Ta3MoN2 [No. 156] by PBEsol → D(E) averaged from about 0.2 eV below to about 0.2 eV above EF 0.494 states/eV per atom, modulus of rigidity (Hill average) 116.5 GPa, polycrystalline Young's modulus (Hill) 307.7 GPa, elastic stiffness constant C11 442.5 GPa, elastic stiffness constant C12 145.1 GPa, elastic stiffness constant C13 242.3 GPa
Cd4O3S [No. 121], at 12 GPa by r2SCAN (remark: without LO-TO splitting) → highest optical phonon frequency at Γ 511 1/cm